Simulation summary

Ge₂Sb₂S₅ in P3̄m1 | optB86b-vdW | ΔH_f -0.24 eV atom⁻¹
V₃O₅F in Pmn2₁ | r2SCAN+U | bulk modulus K 188 GPa
In₆As₁₀O₂₃ in Cm, start: HSE06 | G0W0 from HSE06 | min. E_g^dir (G0W0, HSE06 start) 3.32 eV | G0W0 offset of the lowest direct gap above the band gap (HSE06 starting point) 0.12 eV
Sr₂₇Se₂₀S₆ in R3̄m | r2SCANh | cell volume per atom 30.6 A^3/atom
MnAl3N4 in Cm | DFT (r2SCAN) | calculated band gap 0.43 eV
ReN₂ in P4/mbm | DFT (r2SCAN) | ΔH_f 0.56 eV atom⁻¹
Cr₆Ti₅HfGe₆ in P2₁/m | DFT (r2SCAN) | bulk modulus K 117 GPa
AlTaFe₂ in P3m1 | DFT (r2SCAN) | highest magnetic moment on any atom 2.19 μB | spontaneous magnetization 0.03 T | magnitude of the spin polarization at the Fermi level 4 % | energy change from FM to the most stable non-FM ordering -29 meV per magnetic atom
SrLa2MnAl2O9 in P4/nmm | hybrid DFT (HSE06) | cell volume per atom 10.8 A^3/atom
FeMnXeF₈ in P2/m | r2SCAN+rVV10 (remark: the magnetic order is undecided) | highest magnetic moment on any atom 3.24 μB | spontaneous magnetization 0.06 T | energy change from FM to the most stable non-FM ordering -4 meV per magnetic atom
CoSrO₂F in P2₁ | r2SCAN+U | volumetric mass density 5.23 g/cm3 | formation energy with respect to competing phases 32 meV/atom
Fe₆Ge₂B in P6̄2m | DFT (r2SCAN) | elastic shear modulus 86 GPa | Young's modulus of elasticity 222 GPa
ScSr₄O₅ in C2/m | DFT (r2SCAN) (remark: the magnetic order is undecided) | total magnetic moment per atom 0.03 Bohr magnetons per atom
Al₂SrBa₂N₄ in Pnma | DFT (r2SCAN) | ΔH_f -1.14 eV atom⁻¹
Ti₂O₃ in Cmcm | r2SCAN+U | highest magnetic moment on any atom 0.62 μB | spontaneous magnetization 0.00 T
Ti₈Ni₂SrKN₁₂ in C2/m | DFT (r2SCAN) | ΔH_f -1.34 eV atom⁻¹